Computed values

1. BaZnO2 (P3121): r²SCAN ΔHf -2.3 eV/atom
2. Ag2RhCu (P4mm): WC volume per atom 15 A^3/atom